orthorhombic NiSiSe (Pca2_1) by PBEsol -> E_f -0.40 eV per atom
trigonal Tl2CrF6 (P-3m1), (11-20) facet, thickness t = 8.7 Å by r2SCAN -> surface energy per unit area 0.17 J m-2
ZnGaNO (Pmc21), (010) surface, 5.6 Å film by HSE12s -> calculated minimum vertical band gap 3.372 eV
Mg2HfIn (P4/mmm) by HSE06 -> average DOS within approximately ±0.4 eV of the Fermi level 0.362 states/eV per atom
monoclinic Co2AuAgSn4 (C2/m) by MACE-MPA-0 (machine-learned potential) -> Debye characteristic temperature from elastic data 241.5 K
Ga4Al3P7 (I-4m2), O substituting for P (site 3 of 4), 7.14% O by r2SCAN -> unit-cell parameter a 3.837 Å, c lattice constant 37.85 Å
orthorhombic LaY2Mn4Sn4 (Immm) by HSEsol (remark: doubtful: it includes the strain energy of another functional's geometry) -> enthalpy of mixing ΔH_mix from the Immm end members La3Mn4Sn4 and Y3Mn4Sn4 -13.61 meV atom⁻¹
monoclinic In6Ga2Bi (C2/m), (010) facet, thickness t = 7.0 Å by HSE06 -> average DOS within approximately ±0.2 eV of the Fermi level 0.416 states/eV per atom